Computed values

## delta-tungsten trioxide
DFT (r2SCAN) results
magnetic moment: 0.00 μB/atom

## Sc2NbMo2C4H (R-3m, #166)
DFT (PBEsol) results
remark: the magnetic order is undecided
magnetic moment: 0.04 μB/atom

## V2C (Pnma)
DFT (r2SCAN) results
magnetic moment: 0.00 μB/atom

## HoS (holmium monosulfide) (Fm-3m, #225)
DFT (r2SCAN) results
remark: 4f moments left out
magnetic moment: 0.00 μB/atom